crystal; symmetry; case; functional; result
cubic carbon; Fd-3m; O–Mg complex (O(C)–Mg(C)), charge +2, spin 1, about C3v symmetry, nucleus: C with 4 C at 1.48 to 1.55 Å, 1.48 Å from the atom with the most spin, mean of 3 alike; PBEsol on HSE06 geometries; "isotropic ¹³C hyperfine coupling a -5.09 MHz; axial ¹³C hyperfine coupling b (A∥ = a + 2b) 1.15 MHz; net spin on the atom (in its Voronoi cell) 0.011 electrons"
β-silicon carbide; -; Ga at the Si position (Ga(Si)), 3C polytype, charge 0, spin 1/2, about C3v symmetry, nucleus: C with 3 Si at 1.86 Å and 1 Ga at 2.11 Å, with the most spin; HSE06; "isotropic ¹³C hyperfine coupling a 26.4 MHz; axial ¹³C hyperfine coupling b (A∥ = a + 2b) 31.5 MHz; net spin on the atom (in its Voronoi cell) 0.324 electrons; net s spin on the atom (in its PAW sphere) 0.010 electrons; net p spin on the atom (in its PAW sphere) 0.178 electrons"